{"formula": "HfTaO3N", "sg": "Amm2", "case": "(011) surface", "xc": "DFT-r2SCAN", "surface energy [J/m²]": 1.46}